Computed values

Ga<sub>2</sub>AlAs<sub>3</sub> (#156), V<sub>As</sub><sup>0</sup> (next to 4 Ga), periodic cell with 24 atoms / LDA (remark: doubtful) / M<sub>tot</sub> per cell 0.099 μ_B / maximum spin magnetic moment on a single atom 0.006 μ_B
wurtzite CdS (P63mc) / PBE0@PBE / computed min. direct gap 2.868 eV; vs measured: band gap = 2.53 eV (298 K)
HfZrSe<sub>2</sub>Te<sub>2</sub> (#164), Nb<sub>Hf</sub>, sublattice concentration 1/4 / rev-vdW-DF2 (remark: doubtful) / mean density of states in a window of roughly ±0.4 eV centred on E<sub>F</sub> 0.332 states/eV per atom
FeAsS (P21/c), (010) surface, 8.4 Å film / GGA-PBE (remark: doubtful) / work function 4.73 eV
TlInSe<sub>2</sub> (#140), (101)-oriented surface, t<sub>film</sub> = 5.1 Å / r2SCAN+rVV10 (remark: doubtful: it includes the strain energy of another functional's geometry) / surface energy per unit area 0.39 J m-2
Si<sub>4</sub>GeC<sub>3</sub> (#215), As<sub>Ge</sub>, sublattice concentration 1/4 / GGA-PBE / lattice constant a 4.677 angstrom / average bond length at the dopant site (4 nearest neighbors) 2.256 angstrom / per-atom volume change ΔV/V<sub>0</sub> -0.567 %
AuInTe<sub>2</sub> (#160), Br<sub>Te</sub> (next to 3 Au and 1 In), sublattice concentration 1/14 / r²SCAN / substitutional energy 0.12 eV
GeSb2SeTe3 (R3m), sheet, 1 layer / LDA (remark: doubtful) / ionization potential 5.45 eV